formula  space group  system  method  density [g/cm³]  mean distance to the nearest neighbour [Å]  lattice constant a [Å]  lattice constant c [Å]
Al2Ga2BP5  R3m  R3m order with 29% unlike pairs  HSE06  3.204  2.240  3.736  92.39